PBEsol on rescaled r2SCAN geometries run on CuAl2 (I4/mcm), suspended (110)-oriented film, 3.11 nm in thickness,, 29-layer slab, Al-terminated on both sides, outermost Al–Al interlayer spacing 1.35 Å before relaxation, ordered N adlayer on the top surface at 4.9 atoms/nm² (remark: not checked against measurements) finished: adsorption energy per N atom (against ½ N2, negative if bound, without zero-point energy) = -0.87 eV
r2SCAN run on Mo (Im-3m), suspended (111)-oriented film, 1.18 nm in thickness,, 13 layers of atoms, upper face decorated with ordered nitrogen adatoms at an areal density of 5.8 nm⁻² (remark: not checked against measurements) finished: adsorption energy per N atom (against ½ N2, negative if bound, without zero-point energy) = -1.64 eV